First-principles data

Formula, System, Theory, Remark, Result
near-interface oxygen vacancy in a-La₂O₃/a-SiO₂, "4.9 Å from interface 2 in a-La₂O₃, coordinated by 4 La", HSE06, one site in one model; the glass itself may hold the carrier; this method missed its lab check, transition level above valence band of amorphous La2O3 (+1/0) 4.22 eV; transition level below conduction band of amorphous La2O3 (+1/0) 0.50 eV; transition level above valence band of amorphous SiO2 (+1/0) 6.30 eV; transition level below conduction band of amorphous SiO2 (+1/0) 1.17 eV
near-interface oxygen vacancy in a-La₂O₃/a-HfO₂, "5.2 Å from interface 2 in a-HfO₂, coordinated by 3 Hf", HISS, one site in one model; a metastable level in HSE06; the glass itself may hold the carrier; includes a wider rearrangement of the stack; not converged with the cell's size; a lower structure may be missing; the same calculation in HSE06 missed its lab check, transition level above valence band of amorphous La2O3 (+2/+1) 4.38 eV